Calculated properties

Within DD-r2SCAN, the Vac_O-Ti_Hf complex in orthorhombic HfO2 (Pca21) (lowest formation energy configuration for each q) (remark: not checked against measurements) is found to have a relaxation volume at charge +1, Fermi level at the top of the valence band of -2.7 Å^3 and a relaxation volume of the defect with charge +1, electron chemical potential at the CBM of -0.9 Å^3.
Within HSE06, the Vac_Si-Sn_Si complex in diamond cubic Si (lowest-energy structure on the migration pathway) (remark: the same calculation in r2SCAN missed its lab check) is found to have a relaxation volume at charge -1, Fermi level at the top of the valence band of -11.6 Å^3 and a relaxation volume of the defect with charge -1, electron chemical potential at the CBM of -8.7 Å^3.
Interstitial Sn in 4H-SiC (P63mc) (in the lowest form on its migration path) was studied in HSE06 (remark: depends on the cell's size; not checked against measurements), where its relaxation volume in charge state 0 equals 24.7 Å^3.
Au_Ga in beta-Ga2O3 (C2/m) (lowest formation energy configuration for each q) was studied in r2SCAN (remark: not checked against measurements), where its relaxation volume in charge state 0 equals 8.8 Å^3, its slope of the defect formation energy versus biaxial strain in the (001) plane (tensile positive) for charge state 0 equals -151 meV/% and its slope of defect formation energy vs. axial tensile strain, uniaxial stress in the [100] direction, q = 0 equals 15 meV/%.
Pd_i in α-Al2O3 (lowest-energy structure on the migration pathway) was studied in HSE06 (remark: not checked against measurements), where its relaxation volume in charge state 0 equals 18.4 Å^3.